formula	case	method	r(In-C) [angstrom]	adsorbate–surface In–O bond length [angstrom]	vertical position with respect to the top non-H surface atom prior to adsorption [angstrom]
hydroxylated MgO(111), with 13.1 bridging OH per nm²	In atom (bonded to 3 C, and to O of the surface) of intact adsorbed InMe3, coverage 1.09 per nm²	r²SCAN+rVV10	2.20	2.28	2.5